## six-coordinate site of α-AlF3(01-12), reaction Al* + 3 F* + 2 N2H4(g) → Al vacancy + AlF3(N2H4)2(g) at a top Al atom (originally bonded to 6 F), cell area 1.92 nm²
HSE06-D3(BJ)//r²SCAN+rVV10 results
remark: not checked against measurements
total reaction energy per atom removed: 2.49 eV

## GaF3(01-12) at its fivefold site, reaction Ga* + 3 F* + DME(g) → Ga vacancy + GaF3(DME)(g) (DME = 1,2-dimethoxyethane) at a top Ga atom (originally bonded to 5 F), 2.01 nm² cell
RPBE//r²SCAN+rVV10 results
remark: not checked against measurements
total reaction energy per atom removed: 1.61 eV

## fluorinated m-ZrO2(-111) with 18.0 F/nm², reaction Zr* + 4 F* + 2 CH3COOH(g) → Zr vacancy + ZrF2(CH3COO)2(g) + 2 HF(g) at a top Zr atom (originally bonded to 6 F; already out on the surface, 6.4 Å from its lattice site), restructured surface, 1.33 nm² supercell
ωB97M-V//r²SCAN+rVV10 results
remark: r2SCAN+rVV10 missed its lab check on which materials etch; the surface has many rebuilt forms, and lower ones may exist; the surface is metastable, as it has a lower form
total reaction energy per atom removed: 2.66 eV

## ScF3(100) (6-fold coordinated site), reaction Sc* + 3 F* + 3 CH3OH(g) → Sc vacancy + Sc(OCH3)3(g) + 3 HF(g) at a top Sc atom (originally bonded to 6 F), cell area 1.62 nm²
RPBE//r²SCAN+rVV10 results
remark: r2SCAN+rVV10 missed its lab check on which materials etch; includes a rearrangement of the surface; the vacancy's form may be peculiar to r2SCAN+rVV10
total reaction energy per atom removed: 5.92 eV